Calculated properties

| Formula | Space group | Method | Result |
|---|---|---|---|
| Co1 La1 O6 Se1 | P312 | r2SCAN+U | abs(C_Q) for O 7.98 MHz; highest-frequency O NQR line 2.19 MHz |
| K2ThSi3O9 | P63/m | DFT-r2SCAN | abs(C_Q) for Th 457 MHz; highest-frequency Th NQR line 137 MHz; principal component of the electric field gradient at the silicon site 3.00 ×10²¹ V/m²; Si quadrupolar asymmetry parameter η_Q 0.91 |
| SrMgGaAl2 | Imm2 | DFT-r2SCAN | abs(C_Q) for Mg 5.22 MHz; highest-frequency Mg NQR line 1.55 MHz; principal component of the electric field gradient at the gallium site 2.16 ×10²¹ V/m²; Ga quadrupolar asymmetry parameter η_Q 0.02; abs(C_Q) for Ga 8.93 MHz; highest-frequency Ga NQR line 4.47 MHz |
| F8 Ge2 Ti1 | C2/m | r2SCAN+U+rVV10 | abs(C_Q) for Ge 95.7 MHz; highest-frequency Ge NQR line 15.9 MHz |
| Co1 Ni1 Rh1 V1 | Pmmm | DFT-r2SCAN | abs(C_Q) for Co 24.1 MHz; highest-frequency Co NQR line 4.65 MHz; principal component of the electric field gradient at the nickel site 1.92 ×10²¹ V/m²; Ni quadrupolar asymmetry parameter η_Q 0.76; abs(C_Q) for Ni 7.51 MHz; highest-frequency Ni NQR line 4.10 MHz |
| Eu1 Fe4 K1 P4 | P4/mmm | DFT-r2SCAN | abs(C_Q) for Eu 70.4 MHz; highest-frequency Eu NQR line 21.0 MHz; principal component of the electric field gradient at the iron site 3.05 ×10²¹ V/m²; Fe quadrupolar asymmetry parameter η_Q 0.64 |
| La4 N2 O1 | R-3m | r2SCAN+rVV10 | abs(C_Q) for N 0.144 MHz; highest-frequency N NQR line 0.108 MHz |
| Pt2ZrAl | Pnma | DFT-r2SCAN | abs(C_Q) for Al 5.06 MHz; highest-frequency Al NQR line 1.47 MHz |
| K3 O9 S3 Sb7 | P6_3 | DFT-r2SCAN | abs(C_Q) for S 20.6 MHz; highest-frequency S NQR line 10.3 MHz |
| Sb1 Se1 V1 | C2/m | r2SCAN+rVV10 | abs(C_Q) for Sb 469 MHz; highest-frequency Sb NQR line 140 MHz; principal component of the electric field gradient at the selenium site -4.82 ×10²¹ V/m²; Se quadrupolar asymmetry parameter η_Q 0.10 |
| C5H6ClN3O | Pnma | r2SCAN+rVV10 | abs(C_Q) for Cl 67.9 MHz; highest-frequency Cl NQR line 34.3 MHz |
| C17H12ClNO2 | P-1 | r2SCAN+rVV10 | abs(C_Q) for Cl 69.1 MHz; highest-frequency Cl NQR line 34.6 MHz |
| Ba2 Ge1 In1 | Amm2 | DFT-r2SCAN | abs(C_Q) for Ge 26.7 MHz; highest-frequency Ge NQR line 4.24 MHz |
| Hg2Zn2O2(SO4)2·H2O | Pbcm | DFT-r2SCAN | abs(C_Q) for H 0.203 MHz; highest-frequency H NQR line 0.158 MHz; principal component of the electric field gradient at the sulfur site -1.20 ×10²¹ V/m²; S quadrupolar asymmetry parameter η_Q 0.77; abs(C_Q) for S 2.01 MHz; highest-frequency S NQR line 1.10 MHz |
| CsRbPdS2 | Imm2 | r2SCAN+rVV10 | abs(C_Q) for Rb 15.4 MHz; highest-frequency Rb NQR line 8.20 MHz; principal component of the electric field gradient at the sulfur site -9.98 ×10²¹ V/m²; S quadrupolar asymmetry parameter η_Q 0.35; abs(C_Q) for S 16.8 MHz; highest-frequency S NQR line 8.54 MHz |
| N1 Sb3 Ti5 | P6_3/mcm | DFT-r2SCAN | abs(C_Q) for N 0.223 MHz; highest-frequency N NQR line 0.167 MHz |
| B1 Ga1 La1 Ni3 | P6/mmm | DFT-r2SCAN | abs(C_Q) for Ga 29.3 MHz; highest-frequency Ga NQR line 14.7 MHz; principal component of the electric field gradient at the boron site 0.15 ×10²¹ V/m²; B quadrupolar asymmetry parameter η_Q 0.00; abs(C_Q) for B 0.144 MHz; highest-frequency B NQR line 0.072 MHz |
| Re1 V2 | I4/mmm | DFT-r2SCAN | abs(C_Q) for Re 108 MHz; highest-frequency Re NQR line 32.5 MHz |
| As1 Ca1 F5 | P2_1/c | DFT-r2SCAN | abs(C_Q) for As 182 MHz; highest-frequency As NQR line 91.0 MHz |
| Mg2 Ni3 Sn1 | R-3m | DFT-r2SCAN | abs(C_Q) for Ni 12.7 MHz; highest-frequency Ni NQR line 6.56 MHz; principal component of the electric field gradient at the tin site -16.5 ×10²¹ V/m²; Sn quadrupolar asymmetry parameter η_Q 0.00 |
| magnesium antimonide (Mg3Sb2) | R-3c | r2SCAN+rVV10 | abs(C_Q) for Sb 11.7 MHz; highest-frequency Sb NQR line 3.52 MHz |
| YbNiAl2 | Cmcm | DFT-r2SCAN | abs(C_Q) for Al 7.94 MHz; highest-frequency Al NQR line 2.37 MHz |
| cobalt(II) hexafluoroantimonate (CoSb2F12) | P-1 | r2SCAN+U+rVV10 | abs(C_Q) for Sb 67.7 MHz; highest-frequency Sb NQR line 20.1 MHz |
| Pt6ZnBi | P4/mmm | DFT-r2SCAN | abs(C_Q) for Bi 117 MHz; highest-frequency Bi NQR line 19.4 MHz |